compound	system	method	remark	Ru 3d5/2 binding energy (referenced to the Fermi level, calibrated to one measured line) [eV]	Ru 3d5/2 binding energy shift relative to the substrate peak [eV]	initial-state Ru 3d5/2 chemical shift referenced to the substrate signal [eV]	final-state term of ΔE_B(Ru 3d5/2) relative to the substrate peak [eV]
Ru(0001), with a quarter layer of O in hcp hollows (2×2)	surface Ru atom (bonded to 9 Ru, and to Br of the adsorbate; 1.2 Å below the adsorbate-free surface's top heavy atom; one of 2 alike) beside reacted TiBr4 (split into Br3Ti (on O and Ru) and Br (on Ru)), coverage 0.99 per nm²	r²SCAN ΔSCF on r²SCAN+rVV10 geometries	its lab check passed, but had no case like this; other products may be lower	279.57	-0.43	-0.38	-0.05